At the transition-state theory on optB88-vdW//r2SCAN+rVV10 level, the reaction [C2H5O]* + MoF6 → F* + [C2H5O]MoF5 at a full inhibitor layer of ethanol (bound by EtOH → C2H5O* + ½ H2; 6.7 per nm²) on W(110) (clean surface) (in-plane cell area 1.48 nm², pressure of the gas 10 Pa) (remark: not checked against measurements; from a constrained structure, not a true saddle; the adsorbed precursor is ionized, so this holds only at about one per cell; the top may be a constrained point on the way into the layer; with estimated vibrations) shows a log10 of the rate constant of the reaction from the adsorbed state in s⁻¹ (400 °C) of 0.0.

At the r2SCAN+rVV10 level, the reaction Ru(tmm)(CO)3 → Ru(tmm)(CO)2* + CO (Ru(tmm)(CO)3 = tricarbonyl(trimethylenemethane)ruthenium) on hydroxylated α-cristobalite SiO2(101) (4.9 single silanols/nm²) (supercell area of 1.63 nm²) (remark: not checked against measurements) shows a reaction energy (from the separated reactants to the adsorbed products) of 0.84 eV, a reaction energy (from the separated reactants to the separated products) of 0.94 eV and a desorption energy of the gaseous product of 0.10 eV.

At the transition-state theory on r2SCAN+rVV10 level, the reaction Ru(dmpd)* + H2 → RuH* + Hdmpd on amorphous Ta2O5 with 4.7 OH per nm², carrying the product of O-H* + Ru(dmpd)2 → O-Ru(dmpd)* + Hdmpd (1.27 nm² cell, gas at 10 Pa) (remark: not checked against measurements; one patch of a glass that a learned potential made; the precursor's own reaction is doubtful; the reference surface relaxed to a lower form; the saddle covers only part of the step; the slab has a lower form) shows a Arrhenius activation energy of the reaction from the adsorbed state (250 °C) of 0.23 eV, a log10 of the prefactor of the reaction from the adsorbed state in s⁻¹ (250 °C) of 12.5, a log10 of the rate constant of the reaction from the adsorbed state in s⁻¹ (250 °C) of 10.3, a log10 of the reverse rate constant in s⁻¹ (250 °C) of 12.7 and a log10 of the forward rate per site in s⁻¹, ignoring the reverse reaction (250 °C) of 3.2.

At the transition-state theory on HSE06-D3(BJ)//r2SCAN+rVV10 level, the reaction C4H11O3Si* + H2O → Si(nBu)(OH)3 + OH* at a full inhibitor layer of butyltrihydroxysilane (bound by Si(nBu)(OH)3 + NH2* → SiC4H11O3* + NH3; 3.4 per nm²) on NH2/NH-terminated amorphous Si3N4 (4.3 NH2/nm², 4.3 NH/nm²) (in-plane cell area 1.16 nm², pressure of the gas 10 Pa) (remark: r2SCAN+rVV10 missed its lab check on layers' densities and losses; its edge-sharing tetrahedra may be unusually reactive; one patch of a glass that a learned potential made; the slab has a lower form) shows a log10 of the net rate per site in s⁻¹, ignoring competing reactions (150 °C) of -17.3, a log10 of the net rate per site in s⁻¹, ignoring competing reactions (250 °C) of -14.0, a log10 of the net rate per site in s⁻¹, ignoring competing reactions (350 °C) of -11.8 and a log10 of the net rate per site in s⁻¹, ignoring competing reactions (450 °C) of -10.2.

According to transition-state theory on r2SCAN+rVV10, the reaction Ta(NtBu)(NMe2)3 → C10H26N4Ta* + H* (by C-H scission; Ta(NtBu)(NMe2)3 = (tert-butylimido)tris(dimethylamido)tantalum) at a full inhibitor layer of butanethiol (bound by BuSH → C4H9S* + ½ H2; 6.1 per nm²), less one molecule per cell, on Cu(111) (clean surface) (in-plane cell area 1.48 nm², pressure of the gas 10 Pa) (remark: not checked against measurements; a product has no bond to the surface, and might desorb; a surface atom is drawn up, over an unknown barrier; an unconfirmed saddle; assumes that the H is carried off; its electronic state is in doubt; with estimated vibrations) has a log10 of the net rate per site in s⁻¹, ignoring competing reactions (150 °C) of -32.4, a log10 of the net rate per site in s⁻¹, ignoring competing reactions (250 °C) of -27.2 and a log10 of the net rate per site in s⁻¹, ignoring competing reactions (350 °C) of -23.6.

At the transition-state theory on rev-vdW-DF2//r2SCAN+rVV10 level, the reaction [C6H5N]H* + Ru(EtCp)2 → [C6H5N]Ru(EtCp)* + EtCpH (Ru(EtCp)2 = bis(ethylcyclopentadienyl)ruthenium) at a full inhibitor layer of aniline (bound by aniline → C6H6N* + H*; 2.7 per nm²), less one molecule per cell, on bare NiSi(010), in the setting Pnma, whose b is the shortest axis (1.13 nm² cell, gas at 10 Pa) (remark: not checked against measurements; crowded by its periodic images; from a constrained structure, not a true saddle; the slab has a lower form; with estimated vibrations) shows a log10 of the rate constant of the reaction from the adsorbed state in s⁻¹ (250 °C) of -24.9.

According to transition-state theory on ωB97M-V//r2SCAN+rVV10, H2 adsorbed on amorphous Al2O3 with 7.2 OH per nm², carrying the product of O-H* + MoCp2H2 → O-MoH2(C5H5)* + CpH (supercell area of 1.11 nm²) (remark: not checked against measurements; one patch of a glass that a learned potential made; the slab has a lower form) has a Arrhenius activation energy of molecular desorption (250 °C) of 0.03 eV, a log10 of the rate constant of molecular desorption in s⁻¹ (150 °C) of 12.4, a log10 of the rate constant of molecular desorption in s⁻¹ (250 °C) of 12.5, a log10 of the rate constant of molecular desorption in s⁻¹ (350 °C) of 12.5 and a log10 of the rate constant of molecular desorption in s⁻¹ (450 °C) of 12.5.

At the rev-vdW-DF2//r2SCAN+rVV10 level, the reaction C4H9S* → C4H9* + S* at a full inhibitor layer of butanethiol (bound by BuSH → C4H9S* + H*; 2.5 per nm²) on clean TiC(100) (supercell area of 1.21 nm²) (remark: r2SCAN+rVV10 missed its lab check on layers' densities and losses; a product that is written as adsorbed lies loose; the products may lie far above their lowest places) shows a reaction energy (to the adsorbed products) of 0.71 eV.